Relaxed structures from a DFT study of interstitial Ge at the 90° Shockley partial in Si (Fd-3m)

They can include metastable forms and reference structures, such as a clean host or a free molecule. Learned potentials proposed many of the starting structures, and made any amorphous part.

The defect in the dipole's cell (GeSi576), relaxed in r2SCAN:
577
Lattice="18.8433 -18.9121 -0.0004 21.0148 18.9121 -0.0003 0 0 15.3992" pbc="T T T"
Si 16.462 -12.983 0.042
Si 23.085 -12.989 0.046
Si 18.675 -12.199 0.038
Si 25.257 -12.154 0.04
Si 11.943 -9.823 0.027
Si 18.637 -9.839 -0.002
Si 7.473 -6.652 0.049
Si 9.703 -5.784 0.045
Si 30.751 3.449 0.038
Si 30.753 5.859 0.003
Si 32.977 6.702 0.036
Si 26.254 9.061 -0.001
Si 21.786 9.852 -0.002
Si 28.494 9.862 0.028
Si 15.17 12.172 0.034
Si 21.755 12.212 0.036
Si 17.347 12.996 0.034
Si 23.97 13 0.045
Si 21.011 -16.149 0.098
Si 16.566 -15.343 0.081
Si 9.693 -3.369 0.067
Si 31.8 -2.903 0.087
Si 5.068 -2.746 0.105
Si 35.37 2.771 0.093
Si 8.646 2.9 0.13
Si 4.343 3.571 0.101
Si 17.258 15.346 0.076
Si 23.873 15.36 0.087
Si 19.43 16.164 0.089
Si 31.72 -0.581 0.223
Si 37.976 -0.388 0.171
Si 2.489 0.406 0.186
Si 35.73 0.413 0.201
Si 4.743 -0.39 0.257
Si 9.088 0.622 0.533
Si 30.151 0.768 1.14
Si 11.356 0.632 1.427
Si 15.734 -0.393 1.696
Si 24.621 0.404 1.748
Si 26.374 -3.638 1.843
Si 13.143 -3.47 1.826
Si 19.886 -3.542 1.837
Si 28.593 -3.008 1.845
Si 15.442 -2.738 1.824
Si 22.118 -2.739 1.834
Si 28.58 -0.714 1.751
Si 22.371 -0.387 1.774
Si 17.993 0.398 1.763
Si 18.279 2.746 1.822
Si 24.956 2.746 1.833
Si 11.774 2.913 1.787
Si 27.253 3.489 1.811
Si 13.988 3.599 1.807
Si 20.515 3.551 1.837
Si 14.052 5.938 1.847
Si 21.935 -9.854 1.922
Si 15.297 -9.829 1.926
Si 28.518 -9.794 1.872
Si 24.129 -9.055 1.915
Si 17.526 -9.05 1.918
Si 30.734 -6.781 1.868
Si 17.554 -6.688 1.879
Si 24.133 -6.719 1.881
Si 26.333 -5.963 1.864
Si 19.784 -5.901 1.874
Si 13.082 -5.85 1.879
Si 20.63 5.91 1.872
Si 27.346 5.865 1.872
Si 29.61 6.63 1.937
Si 16.258 6.706 1.869
Si 22.864 6.7 1.881
Si 9.685 6.802 1.865
Si 16.281 9.05 1.908
Si 22.898 9.064 1.919
Si 11.902 9.814 1.869
Si 25.13 9.848 1.929
Si 18.478 9.854 1.917
Si 17.698 -16.141 2.016
Si 19.894 -15.35 2.015
Si 13.1 -12.999 1.967
Si 19.784 -12.996 1.97
Si 15.325 -12.199 1.96
Si 21.98 -12.205 1.965
Si 10.814 -9.02 1.954
Si 10.825 -6.617 1.958
Si 32.912 -5.972 1.962
Si 6.318 -5.884 1.979
Si 32.861 -3.637 2.024
Si 6.245 -3.512 2.018
Si 35.005 -2.781 2.011
Si 8.465 -2.646 2.029
Si 31.946 2.669 1.993
Si 5.439 2.77 2.036
Si 34.188 3.541 2.002
Si 7.567 3.663 2.042
Si 7.507 5.995 1.972
Si 29.611 9.034 1.952
Si 18.443 12.208 1.957
Si 25.106 12.219 1.965
Si 20.641 13.003 1.966
Si 20.538 15.359 2.009
Si 22.735 16.153 2.019
Si 1.421 -0.398 2.104
Si 34.667 -0.437 2.138
Si 39.031 0.413 2.096
Si 5.808 0.424 2.207
Si 8.087 -0.309 2.392
Si 32.404 0.329 2.358
Si 12.37 -0.302 3.422
Si 27.72 0.3 3.633
Si 14.661 0.408 3.597
Si 12.021 -2.643 3.743
Si 19.059 -0.399 3.698
Si 25.52 -0.421 3.729
Si 21.308 0.41 3.711
Si 14.993 2.752 3.724
Si 10.773 3.762 3.738
Si 18.631 -9.845 3.849
Si 25.22 -9.829 3.845
Si 20.844 -9.057 3.843
Si 27.417 -9.057 3.802
Si 14.167 -9.046 3.847
Si 14.193 -6.665 3.809
Si 20.864 -6.701 3.807
Si 27.412 -6.74 3.79
Si 29.637 -6.077 3.793
Si 16.446 -5.901 3.799
Si 23.073 -5.905 3.802
Si 29.644 -3.779 3.784
Si 23.157 -3.554 3.771
Si 16.541 -3.538 3.756
Si 18.801 -2.751 3.759
Si 25.368 -2.774 3.762
Ge 28.355 2.649 3.771
Si 21.599 2.76 3.76
Si 17.215 3.542 3.751
Si 23.861 3.549 3.766
Si 17.323 5.898 3.789
Si 23.971 5.911 3.802
Si 10.779 6.066 3.777
Si 12.998 6.744 3.776
Si 19.538 6.7 3.801
Si 26.229 6.673 3.808
Si 13 9.064 3.796
Si 19.571 9.058 3.838
Si 26.256 9.055 3.848
Si 15.196 9.84 3.836
Si 21.786 9.851 3.848
Si 21.009 -16.152 3.948
Si 16.555 -15.35 3.932
Si 16.454 -12.989 3.891
Si 23.082 -12.993 3.896
Si 18.669 -12.205 3.888
Si 25.254 -12.161 3.891
Si 11.929 -9.847 3.877
Si 7.474 -6.655 3.898
Si 9.704 -5.785 3.895
Si 9.694 -3.37 3.917
Si 35.358 2.759 3.936
Si 30.741 3.374 3.906
Si 30.721 5.79 3.88
Si 32.951 6.667 3.888
Si 28.495 9.858 3.876
Si 15.166 12.175 3.881
Si 21.755 12.211 3.886
Si 17.343 12.999 3.888
Si 23.97 12.999 3.895
Si 17.248 15.349 3.939
Si 23.873 15.359 3.937
Si 19.422 16.162 3.94
Si 31.758 -2.869 3.951
Si 5.068 -2.747 3.955
Si 37.948 -0.393 4.018
Si 2.487 0.404 4.036
Si 8.648 2.9 3.979
Si 4.341 3.568 3.951
Si 4.743 -0.391 4.107
Si 35.686 0.401 4.063
Si 31.277 -0.589 4.311
Si 9.093 0.622 4.381
Si 29.008 -0.623 5.302
Si 11.358 0.633 5.276
Si 15.732 -0.394 5.549
Si 17.991 0.397 5.619
Si 11.775 2.914 5.637
Si 28.519 -9.8 5.724
Si 30.737 -6.798 5.726
Si 17.547 -6.694 5.731
Si 24.153 -6.699 5.729
Si 13.08 -5.853 5.729
Si 19.777 -5.905 5.728
Si 26.359 -5.933 5.711
Si 26.412 -3.596 5.682
Si 13.142 -3.472 5.676
Si 19.876 -3.547 5.694
Si 28.628 -2.908 5.666
Si 15.441 -2.74 5.675
Si 22.105 -2.743 5.694
Si 22.32 -0.388 5.665
Si 24.543 0.418 5.658
Si 18.278 2.745 5.673
Si 24.935 2.756 5.704
Si 27.232 3.504 5.729
Si 13.988 3.6 5.657
Si 20.514 3.551 5.689
Si 14.052 5.938 5.697
Si 20.63 5.91 5.722
Si 27.326 5.875 5.744
Si 16.258 6.707 5.718
Si 22.864 6.7 5.732
Si 9.686 6.798 5.716
Si 11.904 9.802 5.725
Si 13.09 -13.018 5.819
Si 19.786 -12.993 5.819
Si 15.316 -12.21 5.811
Si 21.983 -12.2 5.815
Si 15.289 -9.839 5.777
Si 21.942 -9.846 5.773
Si 17.52 -9.056 5.769
Si 10.812 -9.025 5.803
Si 24.138 -9.042 5.766
Si 10.823 -6.62 5.808
Si 32.909 -5.971 5.807
Si 6.319 -5.886 5.827
Si 7.508 5.993 5.822
Si 29.594 6.623 5.797
Si 29.608 9.03 5.802
Si 16.28 9.052 5.756
Si 22.899 9.063 5.768
Si 25.131 9.846 5.778
Si 18.477 9.853 5.767
Si 18.442 12.207 5.807
Si 25.108 12.217 5.813
Si 20.639 13.003 5.815
Si 17.697 -16.141 5.863
Si 19.894 -15.349 5.863
Si 32.845 -3.636 5.867
Si 6.247 -3.514 5.865
Si 34.982 -2.76 5.866
Si 8.466 -2.647 5.877
Si 39.018 0.41 5.939
Si 31.962 2.656 5.863
Si 5.441 2.77 5.885
Si 34.183 3.522 5.853
Si 7.568 3.662 5.892
Si 20.537 15.359 5.858
Si 22.734 16.153 5.868
Si 1.413 -0.399 5.95
Si 34.605 -0.414 6.007
Si 5.816 0.424 6.052
Si 8.092 -0.309 6.239
Si 32.312 0.31 6.183
Si 12.367 -0.302 7.273
Si 28.028 0.315 7.309
Si 14.659 0.409 7.449
Si 25.728 -0.396 7.487
Si 27.42 -6.732 7.637
Si 29.64 -6.056 7.636
Si 23.091 -5.889 7.65
Si 29.644 -3.752 7.606
Si 16.537 -3.539 7.609
Si 23.188 -3.533 7.615
Si 18.795 -2.752 7.615
Si 25.409 -2.741 7.597
Si 12.02 -2.644 7.592
Si 19.042 -0.398 7.565
Si 21.282 0.414 7.59
Si 28.387 2.658 7.612
Si 14.992 2.753 7.575
Si 21.588 2.763 7.62
Si 17.215 3.541 7.601
Si 23.848 3.556 7.632
Si 10.772 3.76 7.588
Si 17.323 5.898 7.638
Si 10.78 6.065 7.629
Si 12.999 6.74 7.628
Si 16.457 -12.987 7.74
Si 23.085 -12.99 7.745
Si 18.672 -12.2 7.737
Si 25.257 -12.157 7.74
Si 11.927 -9.848 7.727
Si 18.635 -9.841 7.698
Si 25.224 -9.824 7.694
Si 27.421 -9.051 7.651
Si 14.165 -9.047 7.697
Si 20.85 -9.049 7.692
Si 7.474 -6.655 7.747
Si 14.191 -6.667 7.66
Si 20.877 -6.691 7.655
Si 16.443 -5.902 7.651
Si 9.703 -5.785 7.744
Si 30.717 5.796 7.735
Si 23.964 5.918 7.66
Si 19.538 6.699 7.651
Si 26.219 6.687 7.672
Si 32.949 6.665 7.74
Si 13.002 9.059 7.651
Si 19.572 9.056 7.686
Si 26.252 9.064 7.705
Si 15.196 9.842 7.684
Si 21.787 9.85 7.697
Si 28.494 9.858 7.727
Si 15.165 12.177 7.727
Si 21.757 12.21 7.733
Si 17.341 13.003 7.735
Si 23.971 12.998 7.742
Si 21.014 -16.149 7.794
Si 16.56 -15.347 7.78
Si 9.693 -3.37 7.766
Si 31.771 -2.883 7.814
Si 5.07 -2.746 7.801
Si 35.363 2.759 7.788
Si 8.647 2.9 7.83
Si 30.725 3.38 7.753
Si 4.345 3.57 7.799
Si 17.242 15.356 7.782
Si 23.876 15.357 7.782
Si 19.42 16.163 7.788
Si 4.752 -0.39 7.949
Si 37.945 -0.392 7.866
Si 2.502 0.407 7.871
Si 35.68 0.4 7.909
Si 31.323 -0.604 8.201
Si 9.09 0.622 8.232
Si 11.355 0.632 9.127
Si 29.065 -0.612 9.159
Si 15.723 -0.393 9.404
Si 24.675 0.404 9.443
Si 26.429 -3.583 9.525
Si 13.14 -3.471 9.527
Si 19.891 -3.54 9.54
Si 28.645 -2.895 9.504
Si 15.438 -2.739 9.527
Si 22.127 -2.734 9.536
Si 22.406 -0.385 9.483
Si 17.978 0.4 9.478
Si 18.273 2.748 9.527
Si 24.97 2.751 9.54
Si 11.773 2.913 9.488
Si 27.274 3.482 9.548
Si 13.987 3.6 9.508
Si 20.509 3.554 9.546
Si 14.052 5.938 9.549
Si 15.294 -9.834 9.626
Si 21.948 -9.841 9.621
Si 28.52 -9.795 9.573
Si 17.525 -9.052 9.618
Si 24.143 -9.035 9.614
Si 30.737 -6.784 9.571
Si 17.555 -6.689 9.579
Si 24.162 -6.691 9.578
Si 13.079 -5.851 9.579
Si 19.787 -5.899 9.575
Si 26.368 -5.921 9.558
Si 20.627 5.912 9.576
Si 27.339 5.864 9.586
Si 29.598 6.633 9.65
Si 16.258 6.706 9.566
Si 22.861 6.704 9.589
Si 9.686 6.801 9.566
Si 16.281 9.049 9.602
Si 22.897 9.067 9.621
Si 11.903 9.812 9.572
Si 18.479 9.852 9.614
Si 25.128 9.854 9.632
Si 18.446 12.205 9.65
Si 17.709 -16.136 9.708
Si 19.903 -15.343 9.71
Si 13.095 -13.011 9.67
Si 19.793 -12.988 9.666
Si 15.322 -12.205 9.66
Si 21.989 -12.194 9.663
Si 10.813 -9.022 9.653
Si 10.823 -6.618 9.657
Si 32.917 -5.977 9.661
Si 6.317 -5.881 9.675
Si 32.86 -3.644 9.724
Si 6.245 -3.51 9.714
Si 34.993 -2.757 9.719
Si 8.465 -2.646 9.727
Si 31.964 2.664 9.71
Si 5.44 2.771 9.735
Si 34.187 3.529 9.701
Si 7.568 3.664 9.742
Si 7.508 5.995 9.671
Si 29.608 9.038 9.653
Si 25.106 12.223 9.665
Si 20.643 13.001 9.662
Si 20.543 15.356 9.701
Si 22.739 16.152 9.712
Si 1.44 -0.397 9.783
Si 39.062 0.419 9.758
Si 34.633 -0.408 9.868
Si 5.809 0.424 9.904
Si 8.086 -0.309 10.09
Si 32.344 0.323 10.056
Si 12.362 -0.301 11.124
Si 28.071 0.313 11.183
Si 25.765 -0.396 11.341
Si 14.651 0.409 11.3
Si 25.422 -2.737 11.444
Si 12.018 -2.643 11.443
Si 19.073 -0.397 11.399
Si 21.33 0.409 11.41
Si 14.989 2.752 11.426
Si 10.771 3.761 11.438
Si 18.642 -9.834 11.547
Si 25.226 -9.82 11.543
Si 14.17 -9.042 11.546
Si 20.856 -9.043 11.541
Si 27.423 -9.043 11.5
Si 14.194 -6.662 11.508
Si 20.883 -6.686 11.504
Si 27.425 -6.723 11.486
Si 29.645 -6.043 11.485
Si 16.448 -5.898 11.498
Si 23.097 -5.883 11.498
Si 29.654 -3.736 11.453
Si 16.544 -3.536 11.456
Si 23.199 -3.527 11.463
Si 18.805 -2.748 11.459
Si 28.406 2.662 11.463
Si 21.605 2.76 11.462
Si 17.21 3.545 11.453
Si 23.87 3.545 11.472
Si 17.32 5.901 11.49
Si 23.973 5.91 11.506
Si 10.779 6.066 11.478
Si 12.997 6.746 11.479
Si 19.535 6.702 11.502
Si 26.228 6.678 11.515
Si 13 9.067 11.5
Si 19.571 9.06 11.536
Si 26.255 9.061 11.55
Si 15.201 9.833 11.533
Si 21.785 9.853 11.549
Si 21.013 -16.148 11.645
Si 16.575 -15.335 11.626
Si 16.469 -12.977 11.588
Si 23.085 -12.988 11.595
Si 18.682 -12.193 11.585
Si 25.257 -12.154 11.59
Si 11.931 -9.84 11.577
Si 7.471 -6.647 11.595
Si 9.702 -5.783 11.594
Si 9.691 -3.368 11.617
Si 35.383 2.775 11.631
Si 30.741 3.395 11.602
Si 4.344 3.571 11.649
Si 30.724 5.81 11.585
Si 32.957 6.674 11.59
Si 28.491 9.87 11.573
Si 15.176 12.164 11.573
Si 21.755 12.213 11.585
Si 17.351 12.995 11.581
Si 23.969 13.002 11.594
Si 17.261 15.345 11.623
Si 23.873 15.361 11.634
Si 19.435 16.16 11.63
Si 31.787 -2.878 11.665
Si 5.069 -2.746 11.653
Si 38.022 -0.387 11.683
Si 2.49 0.406 11.728
Si 35.803 0.429 11.698
Si 8.646 2.901 11.68
Si 4.744 -0.39 11.804
Si 31.372 -0.596 12.072
Si 9.086 0.622 12.083
Si 11.352 0.632 12.979
Si 29.1 -0.605 13.053
Si 15.733 -0.393 13.245
Si 22.408 -0.387 13.329
Si 17.992 0.399 13.312
Si 24.677 0.399 13.289
Si 11.772 2.913 13.338
Si 28.52 -9.793 13.422
Si 30.736 -6.772 13.424
Si 17.557 -6.684 13.428
Si 24.163 -6.689 13.428
Si 19.788 -5.897 13.423
Si 26.37 -5.917 13.408
Si 13.082 -5.848 13.428
Si 26.43 -3.578 13.378
Si 13.143 -3.469 13.375
Si 19.894 -3.538 13.387
Si 28.647 -2.883 13.352
Si 15.442 -2.738 13.373
Si 22.13 -2.736 13.384
Si 18.278 2.747 13.371
Si 24.979 2.746 13.391
Si 27.282 3.483 13.396
Si 13.985 3.6 13.358
Si 20.514 3.552 13.386
Si 14.051 5.938 13.398
Si 20.629 5.911 13.422
Si 27.348 5.869 13.434
Si 16.256 6.708 13.42
Si 22.863 6.701 13.433
Si 9.686 6.803 13.415
Si 11.902 9.821 13.424
Si 13.115 -12.988 13.517
Si 19.791 -12.989 13.518
Si 15.337 -12.192 13.507
Si 21.987 -12.194 13.514
Si 15.301 -9.824 13.475
Si 21.948 -9.84 13.471
Si 10.815 -9.015 13.503
Si 17.53 -9.046 13.467
Si 24.144 -9.033 13.464
Si 10.825 -6.613 13.506
Si 32.928 -5.991 13.504
Si 6.317 -5.883 13.528
Si 32.003 2.702 13.548
Si 34.216 3.557 13.549
Si 7.508 5.995 13.521
Si 29.598 6.66 13.488
Si 16.281 9.051 13.457
Si 22.898 9.064 13.469
Si 29.606 9.054 13.495
Si 18.479 9.852 13.466
Si 25.129 9.851 13.478
Si 18.446 12.205 13.503
Si 25.106 12.221 13.514
Si 20.642 13.005 13.515
Si 17.704 -16.136 13.562
Si 19.9 -15.345 13.562
Si 32.882 -3.665 13.558
Si 6.244 -3.511 13.567
Si 35.015 -2.769 13.552
Si 8.464 -2.646 13.578
Si 1.425 -0.396 13.649
Si 34.806 -0.402 13.624
Si 39.038 0.416 13.634
Si 5.439 2.771 13.586
Si 7.567 3.664 13.592
Si 20.542 15.361 13.555
Si 22.738 16.155 13.567
Si 32.619 0.4 13.736
Si 5.806 0.424 13.756
Si 8.084 -0.309 13.941
Si 12.368 -0.301 14.972
Si 28.006 0.3 15.031
Si 14.66 0.409 15.146
Si 19.065 -0.397 15.243
Si 25.715 -0.414 15.215
Si 21.316 0.41 15.249
Si 27.424 -9.041 15.349
Si 27.424 -6.718 15.338
Si 29.643 -6.02 15.34
Si 16.452 -5.894 15.348
Si 23.087 -5.894 15.348
Si 29.645 -3.705 15.305
Si 16.546 -3.533 15.304
Si 23.186 -3.538 15.314
Si 25.409 -2.759 15.304
Si 18.804 -2.747 15.306
Si 12.02 -2.643 15.292
Si 28.437 2.662 15.32
Si 14.993 2.752 15.273
Si 21.599 2.761 15.306
Si 17.215 3.542 15.3
Si 23.861 3.546 15.311
Si 10.771 3.762 15.288
Si 17.322 5.899 15.339
Si 10.778 6.066 15.328
Si 12.997 6.744 15.326
Si 13.001 9.064 15.347
Si 25.226 -9.82 15.393
Si 14.178 -9.03 15.396
Si 20.85 -9.05 15.391
Si 14.2 -6.654 15.358
Si 20.875 -6.692 15.353
Si 23.972 5.91 15.352
Si 19.538 6.7 15.351
Si 26.227 6.681 15.358
Si 19.571 9.058 15.387
Si 15.198 9.838 15.388
